Calculated properties

We ran transition-state theory with Eckart tunneling on PBE0-D3(BJ)//ωB97X-D3(BJ) on the vapor-phase conversion of MoBr4 and SiCl4 into MoBr3Cl and SiBrCl3 by exchange of ligands (remark: not checked against measurements; a lower saddle may exist) and found that its decadic logarithm of the reaction rate constant in cm³ per molecule per second at 100 °C in the high-pressure limit is -29.1, its decadic logarithm of the reaction rate constant in cm³ per molecule per second at 200 °C in the high-pressure limit is -26.0, its decadic logarithm of the reaction rate constant in cm³ per molecule per second at 300 °C in the high-pressure limit is -24.0 and its decadic logarithm of the reaction rate constant in cm³ per molecule per second at 400 °C in the high-pressure limit is -22.6.
When the gas-phase protolysis TiBr3I + HI → TiBr2I2 + HBr is calculated with transition-state theory with Eckart tunneling on ωB97M-V//ωB97X-D3(BJ) (remark: this method missed its lab check on rates), the decadic logarithm of the reaction rate constant in cm³ per molecule per second at 100 °C in the high-pressure limit is -23.5, the decadic logarithm of the reaction rate constant in cm³ per molecule per second at 200 °C in the high-pressure limit is -21.3, the decadic logarithm of the reaction rate constant in cm³ per molecule per second at 300 °C in the high-pressure limit is -19.7 and the decadic logarithm of the reaction rate constant in cm³ per molecule per second at 400 °C in the high-pressure limit is -18.6.
We ran transition-state theory with Eckart tunneling on ωB97M-V//ωB97X-D3(BJ) on the gas-phase protolysis WH(NH2)Cp2 + NH3 → W(NH2)2Cp2 + H2 (remark: this method missed its lab check on rates) and found that its decadic logarithm of the reaction rate constant in cm³ per molecule per second at 100 °C in the high-pressure limit is -38.4, its decadic logarithm of the reaction rate constant in cm³ per molecule per second at 200 °C in the high-pressure limit is -33.2, its decadic logarithm of the reaction rate constant in cm³ per molecule per second at 300 °C in the high-pressure limit is -29.8 and its decadic logarithm of the reaction rate constant in cm³ per molecule per second at 400 °C in the high-pressure limit is -27.3.
When the gas-phase protolysis Rh(hfac)(CO)2 + CH3CH(CH3)OH → Rh(CH3CH(CH3)O)(CO)2 + Hhfac (Hhfac: hexafluoroacetylacetone (enol), hfac: hexafluoroacetylacetonate) is calculated with transition-state theory with Eckart tunneling on PW6B95-D3(BJ)//ωB97X-D3(BJ) (remark: the same calculation in ωB97M-V missed its lab check on rates; a lower saddle may exist), the decadic logarithm of the reaction rate constant in cm³ per molecule per second at 100 °C in the high-pressure limit is -34.6, the decadic logarithm of the reaction rate constant in cm³ per molecule per second at 200 °C in the high-pressure limit is -30.6, the decadic logarithm of the reaction rate constant in cm³ per molecule per second at 300 °C in the high-pressure limit is -28.0 and the decadic logarithm of the reaction rate constant in cm³ per molecule per second at 400 °C in the high-pressure limit is -26.1.